Simulation summary

compound & case & method & remark & electric quadrupole coupling constant C_Q of the O-17 nucleus [MHz] \\
\hline
amorphous InGaZnO4 of low density (5.53 g/cm³) & O atom (bonded to 2 In and 1 Ga; 3.37 Å from the defect) at interstitial H (charge +1; as a hydroxyl; nearest metals Zn at 2.4 Å, Ga at 2.6 Å, Ga at 2.6 Å, In at 3.1 Å and Zn at 3.2 Å) & LAK on r2SCAN geometries & such values missed their lab check; a learned potential made the glass & 4.83 \\